* H_O substitution in the Ru(0001)/amorphous SiO2/Ru(0001) sandwich containing 1.1 extra O per nm², mixed Ru/Si site (1 Ru, 1 Si), 1.3 Å from the electrode's outermost plane at interface 1, 10.5×10¹³ cm⁻²: DFT-r2SCAN (remark: one site in one model; the defect moves or rebonds away from this site) defect-to-electrode electron transfer (Bader charge analysis) 0.31, H–Ru bond length, the shortest bond of the H atom 1.8 angstrom, Bader charge on H -0.27 e